DFT results

Crystal & Space group & Case & Functional & Remark & Result \\
\hline
MgTe & F-43m & -1.5% uniaxial strain along [111] & hybrid DFT (HSE06) & - & onset of strong absorption (10 per μm) 4.284 eV; reflectance at 589 nm 16.36 %; refractive index at 589 nm 2.359; extinction coefficient at 589 nm 0.000; refractive index at 193 nm 2.037; extinction coefficient at 193 nm 1.660 \\
ordered Hg$_{0.5}$Zn$_{0.5}$S$_{0.5}$Se$_{0.5}$ & P6$_{3}$mc & - & DFT (r2SCAN) & - & energy of formation -0.53 eV per atom \\
HfAuZn4 & F-43m & - & PET-MAD-S 1.6 (machine-learned potential) & - & energy of formation -0.10 eV per atom \\
Cd$_{4}$SnS$_{3}$Se$_{2}$ & C2/m & - & PET-OMat-S (machine-learned potential) & without LO-TO splitting & top optical phonon 214 cm⁻¹ \\